Simulation summary

At the transition-state theory on r2SCAN+rVV10 (no better than guessing on published processes) level, the initial uptake of bis(ethylcyclopentadienyl)ruthenium after the inhibitor acetylacetone (enol) (100 Pa; a full layer wherever it stays) on Ru(0001) (bare) versus the hydroxylated monoclinic ZrO₂(1̄11) surface (4.5 bridging OH groups per nm²) (precursor at 10 Pa) (remark: this method missed its lab check on sticking probabilities; first steps on ideal surfaces, not a film's selectivity; this approach missed its lab check on selectivity; uptake on Ru(0001) is rough; uptake on ZrO2 may be too low) shows a log10 of the ratio of the uptake rate on Ru(0001) to that on ZrO₂ at 150 °C of 59.5, a log10 of the ratio of the uptake rate on Ru(0001) to that on ZrO₂ at 250 °C of 48.1 and a log10 of the ratio of the uptake rate on Ru(0001) to that on ZrO₂ at 350 °C of 40.5.